DFT results

1. GaAlAsP [I2₁2₁2₁]: PET-OMAD-S (machine-learned potential) shear modulus (Hill average) 39.80 GPa, Young's modulus (Hill average) 101.1 GPa, Poisson's ratio (Hill average) 0.271, Vickers hardness (empirical estimate) 6.009 GPa, longitudinal speed of sound in a polycrystal 5.688 km/s, transverse speed of sound in a polycrystal 3.189 km/s